compound; symmetry; system; method; remark; result
gas-phase dissociative attachment (e + Mo(CO)4(PH3) → CO + Mo(CO)3(PH3)⁻); -; -; B2GP-PLYP-D3(BJ)//ωB97X-D3(BJ); not checked against measurements; thermochemical threshold Eth(0 K) 0.46 eV
SiF adsorbed on Pt(111); -; 1.29 nm² cell; rev-vdW-DF2; "the surface itself rearranges; may be far too high, as forms that rebuild the surface were set aside"; "surface work function at 7.8 adsorbates/nm² 6.28 eV; average net Bader charge on each adsorbate at 7.8 nm^-2 1.27 e"
the gas-phase ion-pair formation e⁻ + VBr2 → VBr⁺ + Br⁻ + e⁻; -; -; B2GP-PLYP-D3(BJ)//ωB97X-D3(BJ); not checked against measurements; thermochemical threshold Eth(0 K) 8.23 eV
CHCNH* → CNH* + CH* on Rh(111); -; -; rev-vdW-DF2; this method missed its lab check; activation energy (Ea) relative to the adsorbed reactant state 0.75 eV
one iron atom on free-standing monolayer 1H-TaS2 with oxygen in place of one sulfur of the upper face; -; -; rev-vdW-DF2; the same calculation in r2SCAN+rVV10 missed its lab check; "E_ads at the most favorable site, referenced to the isolated atom, positive for binding 4.57 eV; relative energy of the deepest site (zero: Fe atom in its bulk) 0.47 eV; ΔE_min (ref. adatom on pristine sheet) -0.24 eV"
SnS-structured SnS in the monolayer limit; -; at -1% biaxial strain, uniform polarization reversal at fixed lattice; r2SCAN; not checked against measurements; energy barrier for polarization reversal 143.47 meV per 4-atom cell
orthorhombic dysprosium aluminate; -; -; LDA; -; static dielectric constant ε0 (at 0 K) 16
a-InGaZnO4 (low density, 4.75 g/cc); -; "O atom (bonded to 1 Ga and 3 Zn; 3.79 Å from the defect) at interstitial H (charge +1; as a hydroxyl; nearest metals In at 2.6 Å, In at 2.6 Å, Zn at 2.8 Å, In at 2.8 Å and Zn at 3.0 Å)"; LAK on r²SCAN geometries; "such values missed their lab check; a learned potential made the glass"; NQCC C_Q for ¹⁷O 1.21 MHz
reaction AlH3(N(CH3)3)* → AlH3* + N(CH3)3* on Al/Ni-terminated NiAl(110) precovered with 3.7 (Cp) per nm²; -; 1.64 nm² cell; RPBE//rev-vdW-DF2; "only an estimate, as no saddle converged; the top lies below the separated reactants or products"; ETS − E(gas-phase reactant) 0.37 eV
(O2)_i in amorphous In–Ga–Zn–O (In:Ga:Zn = 10:1:1); -; at a site beside a void where it rests at charge 0 as a triplet O2 molecule, with O bonded to no metal, and O bonded to no metal; HISS; "a learned potential made the glass; not checked against measurements, and a related check on crystals missed; one site in one model"; (0/−1) thermodynamic transition level below the conduction band edge 0.80 eV
the reaction SiCl2F2* → SiClF2* + Cl* on Ni/Si-terminated NiSi(111); -; -; harmonic transition-state theory on optB88-vdW//rev-vdW-DF2; the same calculation in rev-vdW-DF2 missed its lab check on barriers; "log10(k1/s⁻¹), forward step, T = 200 °C 5.7; log10(k1/s⁻¹), forward step, T = 300 °C 6.8; log10(k1/s⁻¹), forward step, T = 400 °C 7.6; common logarithm of the rate constant of the back reaction in s⁻¹ per site, at 300 °C and unit coverages -4.9; log10 of the reaction probability per gas-surface collision at 300 °C -5.8"
alpha-quartz silica; -; H(i), charge -1, C1 symmetry, local vibrational mode: the 3rd highest of 3, in a phonon gap; RPBE at r²SCAN's lattice; its lab check passed, but had no case like this; harmonic frequency 953 cm-1
gas-phase dissociation IrCp(CO) → IrCp + CO; -; -; r²SCAN-D4//ωB97X-D3(BJ); "not checked against measurements; a ground state's spin is unsure"; bond strength (BDE, 0 K) 3.31 eV
BF3 on the hydroxylated (-111) facet of monoclinic-phase ZrO2 bearing 4.5 bridging OH nm⁻²; -; coverage 0.75 per nm², intact; r²SCAN+rVV10; a bond of the surface opens; "closest bonding distance of adsorbate F to surface Zr 2.37 Å; closest bonding distance of adsorbate B to surface O 1.43 Å; shortest O-H···F hydrogen bond length, from surface H to acceptor F 2.13 Å; largest change in B-F bond length on adsorption 0.142 Å"
amorphous Al2O3 surface bearing 7.2 OH groups per nm²; -; "reaction O-[C3H9Si]* + Mo(NMe2)4 → O-Mo(NMe2)3* + [C3H9Si]NMe2 (Mo(NMe2)4 = tetrakis(dimethylamido)molybdenum) at a full inhibitor layer of (dimethylamino)trimethylsilane (bound by SiMe3(NMe2) + H* → SiC3H9* + C2H7N; 2.7 per nm²), less one molecule per cell,, 1.11 nm² cell"; r²SCAN+rVV10; "not checked against measurements; one patch of a glass that a learned potential made; the separated products may be too high; the slab has a lower form"; overall reaction energy, separated reactants to separated products 0.21 eV
clean Co(0001); -; "surface Co atom (bonded to 9 Co, and to N of the adsorbate; 0.2 Å above the adsorbate-free surface's top heavy atom) beside the adsorbed product of the step aniline → NHPh* + H* (aniline dissociates at a bond to H), coverage 1.19 per nm²"; r²SCAN ΔSCF on r²SCAN+rVV10 geometries; "its lab check passed, but had no case like this; the product may have lower forms; about the mean of a spin-split line"; "Co 2p3/2 core-level shift with respect to the substrate line 0.02 eV; initial-state contribution to the substrate-referenced cobalt 2p3/2 binding-energy shift -0.02 eV; ΔBE_final(Co 2p3/2) vs. substrate peak 0.04 eV"
InAs (indium arsenide); -; P(In), charge +2; HSE06; -; "P–As interatomic distance (4 closest As neighbours) 2.40 Å; P–As bond-stretching stiffness for each of the 4 As atoms closest to P 4.5 eV/Å²"
the gas-phase ion-pair formation e⁻ + TaCl5(NHMe2) → TaCl5⁻ + HNMe2⁺ + e⁻; -; -; PBE0-D3(BJ)//ωB97X-D3(BJ); not checked against measurements; thermochemical threshold Eth(0 K) 6.84 eV
indium zinc oxide (amorphous, 1 In per 3 Zn); -; O atom (bonded to 1 In and 3 Zn at 1.91 to 2.15 Å), defect-free, quenched sample 1; r2SCAN; "such values missed their lab check; a learned potential made the glass"; "NQCC C_Q for ¹⁷O 2.78 MHz; asymmetry ηQ of the quadrupole coupling tensor 0.27"
isolated Ga⁰–Pb⁰ atom pair; -; lowest electronic state found, head-on collision, by centre-of-mass energy; scalar-relativistic PBE0; not checked against measurements; "r_min(E = 300 eV) 0.928 Å; r_min(E = 1000 eV) 0.685 Å; r_min(E = 3000 eV) 0.504 Å"
surface reaction C2H5_ads → C2H4_ads + H_ads on single-crystal Cu(111); -; -; RPBE//rev-vdW-DF2; not checked against measurements; ΔE_rxn (species adsorbed separately) 0.20 eV
Ir; Fm-3m; (7 -1 1) surface, unreconstructed, vicinal to (100); RPBE on rescaled PBEsol geometries; not checked against measurements; work function φ 5.2 eV
gaseous Co(acac)(cod); -; acac: acetylacetonato, cod: 1,5-cyclooctadiene; PBE0-D3(BJ); a ground state's spin is unsure; "electric dipole moment 0.44 D; HOMO level -5.17 eV; calculated HOMO-LUMO separation 4.33 eV; ZPE 773.7 kJ/mol; S⦵(298 K) 561 J/(mol K); calculated harmonic wavenumber of the strongest IR absorption band 1649 cm-1"
Rh self-diffusion along the coincidence interface of Rh(111) with β-Si3N4(0001); -; matched at 25:3 surface cells, rotated by 30°, Si3N4 strained by 2% and 2%; r2SCAN; "this method missed its lab check; an idealized interface"; "activation energy Q for diffusion parallel to [-101], incl. any defect formation 1.96 eV; activation energy Q for diffusion parallel to [1-21], incl. any defect formation 1.96 eV; activation energy in the easiest direction minus the bulk value -1.74 eV"
ZnO:Sc (P63mc, [Sc] = 1.2×10²¹ cm⁻³, 2.78% of Zn sites); -; periodic array of neutral dopants, at the undoped r2SCAN lattice, no spin-orbit coupling; TASK on r²SCAN geometries; the same calculation in HSE06 missed its lab check; "optical band gap widening of the undoped host with the same number of electrons in the rigid-band model 1.281 eV; rigid-band conductivity effective mass of the pure host at the same free-electron density 0.460 mₑ; unscreened plasma energy of the undoped host in the rigid-band approximation at the same electron concentration 1.88 eV"
atomic iodine on the Ru/Si-terminated (110) face of CsCl-structured RuSi; -; 0.97 nm² cell; rev-vdW-DF2; -; "surface work function at 1.0 adsorbates/nm² 5.11 eV; average net Bader charge on each adsorbate at 1.0 nm^-2 -0.23 e; surface work function at 2.1 adsorbates/nm² 5.20 eV; average net Bader charge on each adsorbate at 2.1 nm^-2 -0.24 e; surface work function at 3.1 adsorbates/nm² 5.03 eV; average net Bader charge on each adsorbate at 3.1 nm^-2 -0.23 e"
an isolated pair of neutral H and Te atoms; -; lowest electronic state found, head-on collision, by centre-of-mass energy; scalar-relativistic CCSD(T); not checked against measurements; "r_min(E = 1 eV) 1.189 Å; r_min(E = 3 eV) 1.120 Å; r_min(E = 10 eV) 0.975 Å; r_min(E = 30 eV) 0.780 Å; r_min(E = 100 eV) 0.539 Å; r_min(E = 300 eV) 0.3593 Å"
La5Ni2Al3; Cmcm; r2SCAN structure, axes b < c < a; HSE06 + Boltzmann transport with a constant mean free path; not checked against measurements; "Δρ⊥/ρ0 (orbital, averaged over three axes, Bλ = 100 T·nm) 3.9 %; Δρ⊥/ρ0 (orbital, averaged over three axes, Bλ = 1000 T·nm) 84 %; three-axis-averaged longitudinal orbital magnetoresistance at Bλ = 100 T·nm 1.9 %; three-axis-averaged longitudinal orbital magnetoresistance at Bλ = 1000 T·nm 30 %"
m-HfO2 (001) slab in vacuum (P21/c, 12 cation layers); -; bare; r²SCAN+rVV10; this method missed its lab check; "surface relaxation of the metal-layer spacing d_1,2 compared with the bulk crystal (first layer outermost, mean of both surfaces) 1.4 %; surface relaxation of the metal-layer spacing d_2,3 compared with the bulk crystal (first layer outermost, mean of both surfaces) 1.0 %; surface relaxation of the metal-layer spacing d_3,4 compared with the bulk crystal (first layer outermost, mean of both surfaces) 0.4 %; surface relaxation of the metal-layer spacing d_4,5 compared with the bulk crystal (first layer outermost, mean of both surfaces) 0.2 %; surface relaxation of the metal-layer spacing d_5,6 compared with the bulk crystal (first layer outermost, mean of both surfaces) 0.0 %; surface relaxation of the metal-layer spacing d_6,7 compared with the bulk crystal (first layer outermost, mean of both surfaces) 0.0 %"
clean W(110); -; "reaction Mo(CO)6 → Mo(CO)5* + CO* at a full inhibitor layer of trimethylamine (bound by NMe3 → C3H8N* + ½ H2; 3.4 per nm²), 1.48 nm² cell"; r²SCAN+rVV10; "other bonds change too; the inhibitors move aside, over an unknown barrier"; "reacting Mo-C distance at the transition state 2.63 Å; reacting Mo-W distance at the transition state 2.77 Å; reacting C-W distance at the transition state 2.20 Å"
zinc-blende GeSi; F-43m; Gd on Si's site; r2SCAN; -; "r_min(Gd–Ge), charge state q = +1 2.70 Å; Δr(Gd) from the lattice site, q = +1 1.06 Å; r_min(Gd–Ge), charge state q = 0 2.71 Å; Δr(Gd) from the lattice site, q = 0 1.05 Å; r_min(Gd–Ge), charge state q = -1 2.73 Å; Δr(Gd) from the lattice site, q = -1 1.06 Å"
Si (Fd-3m) with Al on 3.12% of the Si sites (1.5×10²¹ cm⁻³); -; periodic array of neutral dopants, at the undoped r2SCAN lattice, no spin-orbit coupling; LAK on r²SCAN geometries; the same calculation in HSE06 missed its lab check; calculated ΔEg on doping (host-like band edges) -0.108 eV